DFT results

| crystal | space group | case | theory | remark | result |
|---|---|---|---|---|---|
| pristine Pt(111) | - | one impact of a neutral 6.8 eV Xe atom, target at 0 K, bombarded at 45° to the normal, line of incidence 1.61 and 0.84 Å from two Pt atoms in the top surface plane, depth zero at the highest host atom, negative on the vacuum side | r2SCAN molecular dynamics | one trajectory, not a mean | kinetic energy of the projectile (at 1.3 fs) 6.86 eV; kinetic energy of the projectile (at 24 fs) 6.90 eV; kinetic energy of the projectile (at 44.4 fs) 6.91 eV; kinetic energy of the projectile (at 64.9 fs) 6.83 eV; kinetic energy of the projectile (at 85.6 fs) 6.30 eV; kinetic energy of the projectile (at 108.6 fs) 4.05 eV |
| antipolar orthorhombic (Pbca) ZrO2 with Al on 6.25% of the cation sites, compensating vacancies on 1.56% of the O sites and uncompensated vacancies on 3.12% of the O sites | - | stress-free, one quasi-random Zr30Al2O61 cell | PBEsol | not checked against measurements | shortest edge of the pseudocubic cell 5.010 Å; middle edge of the pseudocubic cell 5.045 Å; longest edge of the pseudocubic cell 5.204 Å |
| hydroxylated α-Al₂O₃(0001) termination with 15.3 μ-OH/nm² | - | surface O atom (bonded to H and 2 Al, and to Ti of the adsorbate; donating 2 H bonds to O; level with the adsorbate-free surface's top heavy atom; O-Al 1.89 to 2.00 Å, O-adsorbate Ti 2.12 Å) beside the adsorbed product of the step O-H* + TiCl4 → O-TiCl3* + HCl, at a coverage of 0.73/nm² | PBEsol ΔSCF on r2SCAN+rVV10 geometries | its lab check passed, but had no case like this; the product may have lower forms | core-level O 1s binding energy (from the vacuum level of the adsorbate-free surface, calibrated to one measured line) 536.10 eV; core-level O 1s binding-energy shift (relative to the substrate's own line) 1.76 eV |
| clean CoSi₂(111) surface with Si–Co–Si trilayer termination | - | surface Si atom (bonded to 3 Co and 3 Si, and to C of the adsorbate; level with the adsorbate-free surface's top heavy atom) beside reacted ZnMe2 (split into CH3Zn (on Co) and CH3 (on Si)), at a coverage of 0.91/nm² | r2SCAN ΔSCF on r2SCAN+rVV10 geometries | its lab check passed, but had no case like this; other products may be lower | core-level Si 2p3/2 binding energy (from the Fermi level, calibrated to one measured line) 98.95 eV; core-level Si 2p3/2 binding-energy shift (relative to the substrate's own line) -0.44 eV; initial-state part of the Si 2p3/2 shift (relative to the substrate's own line) -0.44 eV; final-state (screening) part of the Si 2p3/2 shift (relative to the substrate's own line) 0.00 eV |
| 4H-SiC | - | Na substituting for C, 4H polytype, hexagonal C site, charge state +3, Na relaxed off-center, resembling a vacancy-interstitial pair | r2SCAN | - | on-site force constant of Na (softest direction) 4.7 eV/Å²; on-site force constant of Na (intermediate direction) 11.9 eV/Å²; on-site force constant of Na (stiffest direction) 15.2 eV/Å² |
| pristine W(110) | - | tetrakis(tert-butoxo)hafnium adsorbed on a full inhibitor layer of acetylacetone (enol) (bound by Hacac → C5H7O2* + ½ H2; 2.7 per nm²), less one molecule per cell,, 1.48 nm² slab cell, gas phase at 10 Pa | transition-state theory on r2SCAN+rVV10 | not checked against measurements; with estimated vibrations | log10 of the equilibrium fractional coverage by the intact molecule, ignoring reactions (250 °C) -7.5 |
| Pca2₁ Hf₀.₅Zr₀.₅O₂ with 3.12% Mg on cation sites, compensated by vacancies on 1.56% of O sites | - | (111) layer under equibiaxial strain of -1%, one Zr₁₆Hf₁₅MgO₆₃ special quasi-random cell, domain-wall-free switching with interchange of spacer and polar sublayers | PBEsol | not checked against measurements | switching barrier 53.8 meV per formula unit; energy of the reversed state relative to the start, with the dopants left in place 22.2 meV per formula unit; spontaneous polarization (half the charge switched along c) 52.2 μC/cm² |
| bixbyite In₂O₃ | No. 206 | Li substituting for In, In site with C2 symmetry, charge state -2, free-carrier scattering neglected | HSE06 (partly with r2SCAN force constants) + T-matrix and Boltzmann transport | the same calculation in r2SCAN missed its lab check on dopants that give free carriers; the defect's scattering is probably a little low; the change in the bonds probably reaches beyond the atoms calculated; rough, as an atom is too loosely held to be harmonic | threshold defect concentration (lowering the lattice thermal conductivity at 300 K by 10%) 3.6e+19 cm⁻³; threshold defect concentration (lowering the lattice thermal conductivity at 300 K by 50%) 6e+20 cm⁻³ |
| aqueous conversion of [Co(C2H7NO)(H2O)4]³⁺ (octahedral, singlet, ligand bound by 1 alcohol OH and 1 amine N, protonated at coordinated alcohol O) to [Co(C2H7NO)(H2O)5]³⁺ (octahedral, quintet, ligand bound by 1 alcohol O, protonated at amine N) | - | balanced by liquid water; ligand, in any protonation state: ethanolamine | PBE0-D3(BJ)/SMD//B3LYP-D4 with no outer waters | not checked against measurements | standard Gibbs energy change at 25 °C -20.6 kJ/mol |
| cubic LiPdAl₂ | No. 225 | structure optimized with r2SCAN | LAK + Boltzmann transport with a constant mean free path | the same calculation in r2SCAN missed its lab check | ordinary weak-field Hall coefficient at 295 K (negative if electron-like) 2.34 ×10⁻¹⁰ m³/C |
| Rh4 cluster adsorbed on graphene | - | most stable cluster geometry obtained, surface reaction not included | PBEsol | the same calculation in r2SCAN+rVV10 missed its lab check | binding energy per atom against isolated adatoms (positive if bound) 1.36 eV; energy to detach one atom as an isolated adatom 2.43 eV; energy per atom relative to the bulk metal 2.97 eV; binding energy per atom against free atoms (positive if bound) 3.70 eV; energy to split into adsorbed clusters of 2 and 2 atoms 3.18 eV |
| single Mo atom on S-deficient freestanding monolayer 1T-ZrS₂, one S atom removed from the top surface | - | activated state for permeation through the membrane | r2SCAN+rVV10 | the spin state depends on the k-mesh; the top is a crossing of two electronic states | Hirshfeld moment of Mo 0.41 μB; net spin moment 2 μB |
| crystalline GaAs (F-43m) containing 6.25 Bi_As impurities per hundred As sites (1.4×10²¹ cm⁻³) | - | periodic neutral impurities, r2SCAN lattice of the undoped host, spin-orbit coupling neglected | HSE06 on r2SCAN geometries | this method missed its lab check | computed change in the band gap on doping (between the host-like band edges) -0.109 eV |
| gaseous OsOF⁺ | - | singlet, cation of: fluorooxoosmium | ωB97X-D3(BJ) | a ground state's spin is unsure | zero-point energy 0.129 eV |
| SiHMe3 adsorbed on amorphous Si3N4 with 4.3 NH2 and 4.3 NH per nm² | - | coverage 0.86 per nm², reacted: split into SiC3H9 (on N) and H (on Si), 1 Si-H bond opened | ωB97M-V//r2SCAN+rVV10 | not checked against measurements; one small patch, and a learned potential made the glass; the surface is metastable, as it has a lower form; other products may be lower | reactive adsorption energy from the gas (negative if exothermic) -0.74 eV |
| orthorhombic NaAuGe | No. 44 | r2SCAN-relaxed structure, a < b < c | r2SCAN + spin-orbit coupling + Boltzmann transport with a constant mean free path | the same calculation in r2SCAN missed its lab check; so anisotropic that a polycrystal's value can lie far from the mean | apparent carrier density from the size of the mean Hall coefficient at 295 K 2.31 ×10²² cm⁻³; Hall mobility at 295 K per nm of mean free path 1.41 cm²/(V s) |